First-principles data

Q: What does the study of adsorption in HSE06 (starting from r2SCAN's structures) give for the (010) surface of Cs4NiPtAs4 [Amm2]?
A: The adsorption energy of CO by HSE06 is -0.55 eV.

Task: estimate the r2SCAN+U (on a learned potential's structures, which DFT didn't relax again where its forces were small, with any size correction from that potential's own relaxations) result for monoclinic Fe2O3 (diiron trioxide) [C2/m] (ion: O, by: vacancy, directions: 1) (remark: here with no correction for the supercell's size).
Answer: migration barrier for O by vacancies along the easiest path 1.15 eV

Task: estimate the r2SCAN+rVV10 result for the (213) face of tetragonal Li3NbS4 (lithium niobium sulfide) [I-42m].
Answer: surface energy 0.49 J/m²

Q: What does r2SCAN+rVV10 give for Sr3Pt2Sb2I [R-3m]?
A: The mean surface energy of the equilibrium shape is 0.67 J/m², the share of the equilibrium shape on its main form of face is 30 %, the flatness of the equilibrium shape is 1.84, the elongation of the equilibrium shape is 1, the sphericity of the equilibrium shape is 0.90 and the formation energy of a 5 nm particle is -1.119 eV per atom.

Q: What does DFT (LDA) give for cubic Pt (platinum) [Fm-3m]?
A: The formation energy is 0.00 eV per atom.

Task: estimate the r2SCAN+U result for cubic Lu3Fe5O12 (lutetium iron oxide) [Ia-3d].
Answer: magnetic moment 0.25 μB per atom
In the lab, it shows a saturation moment per atom of 0.253 μB (garnet, saturation moment at 0 K).

Task: estimate the r2SCAN+rVV10 result for Na7Ga9S16 [P1].
Answer: formation energy -1.06 eV per atom

Q: What does DFT (r2SCAN) give for orthorhombic Zn5O4S [Cmc21]?
A: The volume is 13.1 Å³ per atom.